DFT results

URuGa₅ in P4/mmm, sheared by +3.6% between the [110] and [001] axes / r²SCAN (remark: not the ground state) / magnetization M 0.3 Bohr magnetons per atom